amorphous InGaZnO4 generated with a cooling rate of 3 K/ps, O atom (neighbours Ga at 1.90 Å (which has 4 O), Ga at 1.92 Å (4 O), Zn at 1.98 Å (4 O), In at 2.39 Å (6 O)), melt-quench model no. 8, without defects
functional: HSE06 ΔSCF on r²SCAN geometries
remark: not checked against measurements; a learned potential made the glass
oxygen 1s core-level binding energy minus its mean value in the film without defects: 0.89 eV